- ordered MoS₁.₅Se₀.₅, ultrathin sheet, uniaxially strained by +1.5% along a shortest lattice vector, transverse dimensions unchanged: HSE06@PBE calculated minimum direct band gap 2.050 eV